Calculated properties

r2SCAN meta-GGA predicts that ZnNiLuSi2 [I-4m2] has a calculated E_g of 0.00 eV.
r2SCAN meta-GGA predicts that CoNi2Ga2Ge [Amm2] has a bulk modulus K of 157 GPa.
HSE06 hybrid DFT gives alpha-chromia a calculated E_g of 4.53 eV. In the lab, it shows a band gap of 3.4 eV.
r²SCAN+rVV10 gives Rb2SeHI [R3m] a shear modulus of 6 GPa and a Young's modulus E of 15 GPa.